DFT results

| Compound | System | Theory | Binding energy per unit area between the two layers [J/m2] |
|---|---|---|---|
| ordered In0.5Ga0.5O | sheet, two layers, turned 180°, O over O | PBE+D3(BJ) | 0.217 |